Calculated properties

| formula | space group | case | functional | result |
|---|---|---|---|---|
| Si | Fd-3m | ordered alloy with Be on 1 of 16 Si sites, neutral Si15Be cell of symmetry F-43m, in tension along [111], other stresses relaxed | r2SCAN | shortest Si-Si distance (among the unstrained crystal's neighbours, at the highest stress) 2.37 Å; longest Si-Si distance (among the unstrained crystal's neighbours, at the highest stress) 2.78 Å; shortest Si-Be distance (among the unstrained crystal's neighbours, at the highest stress) 2.37 Å; longest Si-Be distance (among the unstrained crystal's neighbours, at the highest stress) 2.55 Å |
| twin boundary on (313) in C54 TiSi₂ | - | with a the shortest axis and c the longest | r2SCAN | shortest Si-Si distance 2.32 Å; shortest Si-Ti distance 2.40 Å; shortest Ti-Ti distance 3.01 Å |